Simulation summary

compound & symmetry & system & experimental value & theory & result \\
\hline
Cu$_2$GaInO$_4$ & P-3m1 & - & - & DFT-PBEsol & ΔH$_f$ -1.25 eV/atom \\
NaAgLi$_2$Se$_2$ & P-4m2 & - & - & DFT-PBE & average volume per atom 21.5 Å3/atom \\
NiPtAg$_6$Cu$_8$ & Pm & - & - & DFT-PBEsol & density of states within about 0.4 eV of the Fermi energy 0.395 states/eV per atom; energy relative to the composition-weighted average of PtAg$_3$Cu$_4$ and NiAg$_3$Cu$_4$ in their R3m forms -8.013 meV/atom \\
NiSi2 & Fm-3m & (111) surface, 15.7 Å film & NiSi2 (Fm-3m): work function = 5.03 eV & DFT (LDA) & vacuum work function 4.79 eV \\